Ga4VTa3 (Cm)
functional: r2SCAN+rVV10+SOC
remark: doubtful: it includes the strain energy of another functional's geometry
energy of mixing from TaGa and VGa in the Cmcm structure: 43.35 meV/atom